Calculated properties

Task: estimate the ωB97X-D3(BJ) result for gaseous MoCl4(OMe)⁻ (triplet, anion of: tetrachloro(methoxo)molybdenum).
Answer: highest Hirshfeld spin population on one Cl atom 0.10 and Hirshfeld spin population on the methoxo ligand 0.06

Q: What does r²SCAN+rVV10 give for the reaction O-H* + SiMe3(NMe2) → O-SiMe3* + HNMe2 (first ligand exchange) on α-quartz SiO2(10-10) with 7.6 vicinal silanols per nm² (1.31 nm² simulation cell)?
A: The zero-point correction to the adsorption energy before reaction is -0.06 eV.

Task: estimate the r2SCAN result for tetragonal BePd2 [I4/mmm] (remark: not checked against measurements).
Answer: share of the projected density of states at the Fermi level (Pd s orbitals) 19 %, share of the projected density of states at the Fermi level (Pd p orbitals) 5 %, share of the projected density of states at the Fermi level (Pd d orbitals) 62 %, share of the projected density of states at the Fermi level (Be s orbitals) 8 % and share of the projected density of states at the Fermi level (Be p orbitals) 5 %

Task: estimate the LAK on r²SCAN geometries result for a Ga atom (neighbours O at 1.81, 1.83, 1.90 and 1.90 Å; nearest metal Ga at 3.02 Å; 4.14 Å from the defect) at interstitial H (charge 0; as H on metal; nearest metals Ga at 1.8 Å, Ga at 1.9 Å, Ga at 2.4 Å, Ga at 2.9 Å and Ga at 3.0 Å) in a-Ga2O3 (remark: a learned potential made the glass; the structure isn't a minimum in HSE06; this form is never the stable one in HSE06).
Answer: net s spin on the atom (in its PAW sphere) 0.002 electrons, net p spin on the atom (in its PAW sphere) 0.003 electrons and net d spin on the atom (in its PAW sphere) 0.001 electrons

Task: estimate the rev-vdW-DF2 result for solid Hf(C6H10NO2)2(OtBu)2 (C6H10NO2 has SMILES CC([O-])=CC(=O)N(C)C) (molecular crystal, C2/c symmetry, primitive-cell Z = 2, hypothetical structure with the Ti analogue as template) (remark: this method missed its lab check on differences between like compounds; this functional's sublimation energies depend on the pseudopotentials).
Answer: static sublimation energy (no vibrations) 158.1 kJ/mol, sublimation enthalpy at 298 K (estimated as the static energy minus 2RT) 153.2 kJ/mol, energy to separate the crystal into unrelaxed molecules 168.9 kJ/mol and energy change of a free molecule on relaxing from its shape in the crystal -10.7 kJ/mol

Task: estimate the ωB97M-V/SMD//B3LYP-D4 with 12 explicit outer waters result for the aqueous-phase complexation reaction Hf(OH)4(H2O)2 + C6H6O2 ⇌ Hf(C6H4O2)(OH)2(H2O)2 + 2 H2O (ligand, in any protonation state: catecholate) (remark: not checked against measurements, and ωB97M-V/SMD's mean absolute error on binding constants is 1.8 log units).
Answer: log10 of the equilibrium constant at 25 °C 6.0 and standard Gibbs energy of reaction at 25 °C -34.0 kJ/mol

Q: What does RPBE give for the Ni vacancy on the Ni/Si-terminated (010) surface of MnP-type NiSi (ideal bulk termination) (remark: the same calculation in r2SCAN missed its lab check on pure metals' adatoms; its lowest form is Si vacancy plus Ni vacancy plus Si on Ni's site plus Ni adatom; a lower path may exist; a lower form of the defect may exist; this ideal face wouldn't be stable in equilibrium)?
A: The migration barrier (along [100]) is 0.53 eV, the activation energy of diffusion, formation plus migration (along [100], stoichiometric crystal at 300 °C) is 0.72 eV and the migration barrier counted from the lowest metastable state on its path (along [100]) is 0.37 eV.

Task: estimate the PBEsol result for the band of the symmetric Hf-Cl stretch of Cl bonded to Hf (one mode per cell) at the reacting site after the step Si-H* + HfCl4 → Si-HfCl3* + HCl on H-passivated Si0.5Ge0.5(100)-2×1 surface with one H atom per dimer atom (slab model with a cell area of 1.2 nm²) (remark: one random arrangement of the alloy; the product may have lower forms).
Answer: mean length of the stretching bonds 2.300 Å

Task: estimate the LAK on r²SCAN geometries result for an O atom (bonded to 3 In; 2.99 Å from the defect) at interstitial H (charge -1; as a hydroxyl; nearest metals In at 2.6 Å, In at 2.7 Å, In at 2.7 Å, In at 3.2 Å and In at 3.2 Å) in a-In2O3 (remark: such values missed their lab check; a learned potential made the glass; it may ionize in a larger cell; metals trap two of the electrons, and in HSE06 such forms are almost never as stable as charge +1; includes a lasting rearrangement of the glass).
Answer: quadrupole coupling C_Q of ¹⁷O 3.19 MHz

Task: estimate the PBEsol (partly with r²SCAN force constants) + T-matrix and Boltzmann transport result for Br on Si's site in diamond cubic Si [Fd-3m] (charge +1, no free-carrier scattering, 1e20 defects/cm³) (remark: the same calculation in r2SCAN missed its lab check on dopants that give free carriers; rough, as its electronic state depends on the k-points).
Answer: lattice thermal conductivity at 300 K (free paths limited by boundaries to 20 nm) 11.0 W/(m K), lattice thermal conductivity at 300 K (free paths limited by boundaries to 100 nm) 18.7 W/(m K) and lattice thermal conductivity at 300 K (free paths limited by boundaries to 1000 nm) 26.7 W/(m K)

Task: estimate the HISS result for an O vacancy that has trapped two H in amorphous In–Ga–Zn oxide of composition In:Ga:Zn = 3:1:1 (remark: a learned potential made the glass; not checked against measurements).
Answer: standard deviation over sites of the lowest single-hop barrier (charge 0, H moves among the metals) 0.28 eV and standard deviation over sites of the lowest single-hop barrier (charge 0, from two H on metals to one H on metal and a hydroxyl) 0.45 eV

Q: What does ωB97X-D3(BJ) give for gaseous SFBr⁺ (doublet, cation of: bromofluorosulfur)?
A: The S-F distance is 1.540 Å, the S-Br distance is 2.053 Å and the Br-S-F angle is 105 degrees.

Q: What does transition-state theory with Eckart tunneling on ωB97M-V//ωB97X-D3(BJ) give for the gas-phase reaction RhCl(CO)2 + N2H4 → Rh(NH2NH)(CO)2 + HCl (remark: this method missed its lab check on rates; overstated, as the saddle lies below the reactants; the pair may be trapped as a complex)?
A: The log10 of the rate constant in cm³ molecule⁻¹ s⁻¹ (100 °C, high-pressure limit) is -10.3, the log10 of the rate constant in cm³ molecule⁻¹ s⁻¹ (200 °C, high-pressure limit) is -10.6, the log10 of the rate constant in cm³ molecule⁻¹ s⁻¹ (300 °C, high-pressure limit) is -11.3 and the log10 of the rate constant in cm³ molecule⁻¹ s⁻¹ (400 °C, high-pressure limit) is -11.9.

Q: What does r²SCAN on r²SCAN+rVV10 geometries give for a C atom (bonded to 3 H and N; one of 8 alike) of intact adsorbed Sn(NMe2)4 on bare NiAl(110) (coverage 1.08 per nm²) (remark: partly dissociated, with a bond stretched by over 18%)?
A: The Bader charge of C (ground state) is 0.31 e, the Bader charge of C (with the core hole, counting its charge) is -0.81 e, the adsorbate's gain of Bader electrons with the core hole (which overstates the charge transfer) is 0.54 and the range of the initial-state C 1s shifts over the like atoms (highest less lowest) is 0.28 eV.

Task: estimate the RPBE//r²SCAN+rVV10 result for the reaction C (adatom) + Si (top layer) → C (top layer) + Si (adatom) (an adatom's exchange into the top layer) on clean Si(001)-(2×1) under +1.5% biaxial strain (2.44 nm² simulation cell) (remark: not checked against measurements; a bare dimer is flat rather than buckled in some state; on this stretched face a flat dimer may be lower).
Answer: activation barrier (from the start of the path) 0.76 eV, reverse barrier 1.22 eV and overall barrier (largest rise from any state to a later one) 0.80 eV

Q: What does HSE06 at r²SCAN's lattice give for Cl on O's site next to interstitial H in alpha-Al2O3 [R-3c] (charge 0, C1 symmetry)?
A: The bond length H-Al (the shortest at the defect, 80-site cell, one k-point) is 1.548 Å.